Calculated properties

Y3AlN (space group Pm-3m), -0.8% biaxial strain in the (111) plane / BLYP / volume 22.5 Å³/atom